| Crystal | Space group | System | Theory | Work function [eV] |
|---|---|---|---|---|
| L21 Au<sub>2</sub>InYb (211) | - | - | r2SCAN+rVV10 | 3.77 |
| hexagonal Hf<sub>2</sub>NTi (10-13) | P6<sub>3</sub>/mmc, no. 194 | - | r2SCAN | 4.06 |
| monoclinic IrTaTi<sub>4</sub> (11-2) | C2/m, no. 12 | - | r2SCAN | 4.40 |
| TiRh2Cu | P4/mmm | (221) surface | r2SCAN+rVV10 | 4.48 |
| hexagonal ordered Hf<sub>0.25</sub>Zr<sub>0.75</sub> (10-11) | P6/mmm, no. 191 | - | r2SCAN | 3.56 |
| Hf10Ga3Sb3 | P-62m | (10-12) surface | r2SCAN | 4.07 |
| monoclinic AsCoZr<sub>2</sub> (10-1) | P2<sub>1</sub>/m, no. 11 | - | r2SCAN | 3.15 |
| rock-salt thorium monophosphide (100) | - | - | PBEsol | 3.13 |
| tetragonal Ge<sub>2</sub>Ti<sub>3</sub> (201) | P4/mbm, no. 127 | - | r2SCAN | 4.38 |
| orthorhombic BaCuSn<sub>2</sub> (131) | Cmcm, no. 63 | - | r2SCAN | 3.37 |
| Th3OsTe2 | C2/m | (10-1) surface | r2SCAN+rVV10 | 3.34 |
| anti-CdI2-type ditantalum carbide (01-12) | - | - | r2SCAN+rVV10 | 3.80 |
| tetragonal BNiRh<sub>2</sub>Y (101) | P4/mmm, no. 123 | NSP calculation | r2SCAN | 3.84 |
| orthorhombic IrLa<sub>4</sub> (104) | Pbcm, no. 57 | - | PBEsol | 2.99 |
| tetragonal Al<sub>3</sub>Ru<sub>4</sub>Ti (114) | I4/mmm, no. 139 | - | RPBE | 4.52 |
| Ta2Nb2C3 | R-3m | (10-14) surface | r2SCAN | 3.56 |
| cubic Fe<sub>5</sub>Ti (210) | F-43m, no. 216 | - | r2SCAN | 3.90 |
| MnP-type RhSb (001) | - | - | r2SCAN | 4.69 |
| tetragonal AuPd<sub>4</sub> (121) | I4/m, no. 87 | - | r2SCAN | 5.25 |
| orthorhombic Pd<sub>2</sub>ScSn<sub>2</sub> (113) | Pmmn, no. 59 | - | r2SCAN | 4.22 |
| monoclinic N<sub>2</sub>Ti<sub>5</sub> (100) | C2/c, no. 15 | - | r2SCAN+rVV10 | 3.97 |
| hexagonal Rh<sub>3</sub>Si<sub>2</sub>Sm (30-31) | P6/mmm, no. 191 | - | r2SCAN | 4.13 |
| L12 ScPd3 | Pm-3m | (111) surface | r2SCAN | 4.40 |
| monoclinic Cu<sub>7</sub>Ho<sub>3</sub>Si<sub>4</sub> (100) | C2/m, no. 12 | - | r2SCAN | 3.70 |